crystal	space group	functional	magnetic moment [Bohr magnetons per atom]
MoPt2-type Pt2V	-	r²SCAN	0.00
BiCoPt5	P4/mmm, tetragonal	r²SCAN	0.00
P5V2	Pnma, orthorhombic	r²SCAN	0.00
AuCoSc3	Fmmm, orthorhombic	r²SCAN	0.00
CoMoO6Te	P21212, orthorhombic	r2SCAN+U+rVV10	0.00
LiAgPuCl6	P-31c	r2SCAN+U	0.44
NaNpGeO5	C2/c	r2SCAN+U	0.00
F11KPu2	Ibam, orthorhombic	r2SCAN+U	0.00
V2S3 (vanadium(III) sulfide)	P21/c, monoclinic	r²SCAN	0.00
Ru2Y2Zn	Immm, orthorhombic	r²SCAN	0.11
Br6Ce2K	C2/m, monoclinic	r2SCAN+U	0.33
C18H20CuN6O10	P-1, triclinic	r2SCAN+rVV10	0.02
AgGaV	P21/m, monoclinic	r²SCAN	0.00
BaCdCu2F8	I422, tetragonal	r²SCAN	0.00
MgVNi14	P4/mmm	r²SCAN	0.45
CoRuSc4	I422, tetragonal	r²SCAN	0.00
AuBa4Se3	Pm-3m, cubic	r2SCAN+rVV10	0.12
AcCrOTe2	C2/m, monoclinic	r²SCAN	0.00
C3Cr2Ti4Zn3	C2/c, monoclinic	r²SCAN	0.00
CrPt5	Cmmm, orthorhombic	r²SCAN	0.00
triclinic lithium vanadyl phosphate	-	r2SCAN+U	0.00
Ir5Ti4V	Pmmm, orthorhombic	r²SCAN	0.04
Co2MoRh	Amm2, orthorhombic	r²SCAN	0.00
MnO8Pa2Pb	Cmmm, orthorhombic	r²SCAN	0.00